DFT results

DFT-HSE06 gives ZrTaSi2O7 (C2) (remark: doubtful: it includes the strain energy of another functional's geometry) a formation enthalpy of -2.69 eV per atom.
SevenNet-l3i5 (machine-learned potential) predicts that SnB2O3F2 (P31m) (remark: doubtful: it includes the strain energy of another functional's geometry) has a formation enthalpy of -2.38 eV per atom.
DFT-r2SCAN gives Zn2GeSiBiSb3 (P1) a formation enthalpy of 0.01 eV per atom.
DFT-PBEsol predicts that Zn6SeTe5 (P-4m2) has a formation enthalpy of -0.43 eV per atom.
DFT-HSE06 gives tribarium tungstate (R-3) a formation enthalpy of -2.69 eV per atom.
SevenNet-l3i5 (machine-learned potential) predicts that MgSn2Zn2O5 (R3m) has a formation enthalpy of -1.41 eV per atom.
BEEF-vdW predicts that Mg2SnZn2O5 (R3m) has a formation enthalpy of -1.84 eV per atom.
DFT (LDA) predicts that KNaLiAs (R3m) has a formation enthalpy of -0.53 eV per atom.
OFR2 predicts that BaPtZn (P6_3/mmc) (remark: doubtful: it includes the strain energy of another functional's geometry) has a formation enthalpy of -0.68 eV per atom.
HSE06+D3(BJ) predicts that In4TeSe2S (Pm) has a formation enthalpy of -0.55 eV per atom.
DFT-PBEsol gives ordered In0.8Al0.2Bi (I-4) a formation enthalpy of 0.06 eV per atom.
PET-OMat-S (machine-learned potential) gives Rh3Sn (P63/mmc) a formation enthalpy of -0.25 eV per atom.
r²SCAN+D3(BJ) predicts that ordered HfSe2I0.5Br1.5 (P1) has a formation enthalpy of -1.29 eV per atom.
DFT-HSE06 gives Ca4AuCu (I422) a formation enthalpy of -0.29 eV per atom.
DFT-HSE06 gives Rb2SO2F4 (I4/mmm) a formation enthalpy of -1.97 eV per atom.
rMS-RPBEl predicts that LaYSn2 (P4/mmm) has a formation enthalpy of -0.74 eV per atom.
DFT-r2SCAN gives ordered LiZnAs0.25P0.75 (Cm) a formation enthalpy of -0.61 eV per atom.
DFT-r2SCAN gives Cd6HfO8 (Fm-3m) a formation enthalpy of -1.70 eV per atom.
optB88-vdW predicts that VNi3Se4 (P-43m) has a formation enthalpy of -0.36 eV per atom.
HSE06+D3(BJ) predicts that C2MgN2S2 (P2_1/c) has a formation enthalpy of -0.21 eV per atom.
PET-OMat-S (machine-learned potential) gives CoAl5 (Pmmm) a formation enthalpy of -0.12 eV per atom.
PET-OMAD-S (machine-learned potential) predicts that Hf2ZrSe3Te3 (P31m) (remark: doubtful: it includes the strain energy of another functional's geometry) has a formation enthalpy of -1.08 eV per atom.
PET-OMAD-S (machine-learned potential) gives WGe2 (I4/mmm) a formation enthalpy of -0.03 eV per atom.
DFT-r2SCAN predicts that Cr2Ga (I4/mmm) has a formation enthalpy of 0.13 eV per atom.
DFT-r2SCAN gives CaCd2PdPt (Cmcm) a formation enthalpy of -0.55 eV per atom.
r²SCAN+SOC predicts that ScLa2Zn3 (P4/mmm) (remark: doubtful: it includes the strain energy of another functional's geometry) has a formation enthalpy of -0.33 eV per atom.
PET-OMAD-S+D3(BJ) (machine-learned potential) gives AgCuCdGeSe3S (P1) a formation enthalpy of -0.27 eV per atom.
DFT-r2SCAN gives Hg2Tl4ClF3 (C222) a formation enthalpy of -1.28 eV per atom.
DFT-PBEsol predicts that Ga2Al2BP5 (R3m) has a formation enthalpy of -0.32 eV per atom.
DFT-r2SCAN gives Ag4CaSb2 (R-3m) a formation enthalpy of -0.32 eV per atom.
DFT-r2SCAN predicts that ordered Sr1.5Ca0.5SO (P4/mmm) has a formation enthalpy of -2.45 eV per atom.
TPSS predicts that CsMg4As3 (P4/mmm) (remark: doubtful: it includes the strain energy of another functional's geometry) has a formation enthalpy of -0.71 eV per atom.